Within LDA, Pb$_{2}$SnHgSe$_{4}$ in P2/m is found to have a density of states within about 0.2 eV of the Fermi level of 0.143 states/eV per atom.
Within LAK, TaW$_{4}$Mo$_{5}$ in P4/mmm (remark: doubtful: the k-mesh, or the interpolation on it, may be too coarse) is found to have a density of states within about 0.2 eV of the Fermi level of 0.520 states/eV per atom.